DFT results

- ordered PbTe0.1S0.1Se0.8 in P-1: LAK (remark: doubtful: it includes the strain energy of another functional's geometry) formation energy referenced to the C2/m phases of Pb5SSe4 and Pb5TeSe4 3.727 meV/atom